First-principles data

crystal	symmetry	case	method	remark	formation enthalpy [eV atom⁻¹]
PtV	P4/mmm	-	optB86b-vdW	-	-0.57
Cd2SrBaSb4	P4mm	superlattice with 3/3 periodicity	r²SCAN	-	-0.71
LiHg2InS4	I-4	-	DFT-LDA	doubtful: it includes the strain energy of another functional's geometry	-0.63
2H-copper gallium oxide	P63/mmc	-	HSE	-	-1.43